[HSE06] indium phosphide, vacancy–Se defect pair (VP–SeP), charge +1, spin 1/2, about C1 symmetry, nucleus: In with 3 P at 2.55 to 2.60 Å and 1 In at 3.14 Å, with the most spin (remark: this charge is never the stable one; the isotropic part lacks core polarization): isotropic part of the ¹¹⁵In hyperfine interaction = 1494 MHz, axial component of the ¹¹⁵In hyperfine tensor, (A∥ − a_iso)/2 = 73.0 MHz
[PBEsol on HSE06 geometries] bixbyite indium oxide (Ia-3), vanadium at the In position, charge 0, spin 1, on the In site with 6 O at a mean 2.19 Å, about C2 symmetry, nucleus: In with 6 O at 2.18 to 2.22 Å, 3.8 Å from the atom with the most spin, mean of 2 alike (remark: the isotropic part lacks core polarization): isotropic part of the ¹¹⁵In hyperfine interaction = 50.9 MHz, axial component of the ¹¹⁵In hyperfine tensor, (A∥ − a_iso)/2 = 0.44 MHz
[r2SCAN on HSE06 geometries] IGZO (P2/m), W–Mg defect pair (WIn–MgZn), Ga and Zn ordered in rows, charge +1, spin 1, on the In site with 6 O at a mean 2.19 Å, about C1 symmetry, nucleus: In with 6 O at 2.14 to 2.24 Å, 3.34 Å from the atom with the most spin, mean of 2 alike (remark: sensitive to the k-mesh; the isotropic part lacks core polarization): isotropic part of the ¹¹⁵In hyperfine interaction = 305 MHz, axial component of the ¹¹⁵In hyperfine tensor, (A∥ − a_iso)/2 = 2.58 MHz